Calculated properties

With r2SCAN+rVV10, we obtain for SrKAsCl₆ (space group P312, no. 149) a mean electron mass of 1.80 electron masses.

With r2SCAN+rVV10, we obtain for AlNSeBr₃ (space group P2₁/c, no. 14) a mean electron mass of 8.50 electron masses.

With r2SCAN+rVV10, we obtain for C6H8N4O4 (space group Cc) a mean electron mass of 9.90 electron masses.

Calculations on SmPm₂Li₃S₆ (space group C2/m, no. 12) with r2SCAN yield a mean electron mass of 0.47 electron masses.

With r2SCAN+rVV10, we obtain for ordered CdSnAs₁.₅P₀.₅ (space group C2, no. 5) a mean electron mass of 0.03 electron masses.

Calculations on RhBa₆N₂Cl₃ (space group C2/m, no. 12) with r2SCAN+rVV10 yield a mean electron mass of 1.90 electron masses.

Calculations on K2TiSi6O15 (space group P-1) with r2SCAN yield a mean electron mass of 46.00 electron masses.

Calculations on sodium yttrium orthosilicate (space group Pnma, no. 62) with r2SCAN yield a mean electron mass of 0.54 electron masses.

Calculations on Cr₄Y₃LaO₁₂ (space group Pm, no. 6) with r2SCAN+U yield a mean electron mass of 1.30 electron masses.

Calculations on C₄H₁₂BrN (space group P4/nmm, no. 129) with r2SCAN+rVV10 yield a mean electron mass of 0.79 electron masses.

Calculations on RuCuSr₂O₆ (space group Cm, no. 8) with r2SCAN yield a mean electron mass of 3.70 electron masses.

Calculations on CoAuS2 (space group P2/c) with r2SCAN yield a mean electron mass of 0.21 electron masses.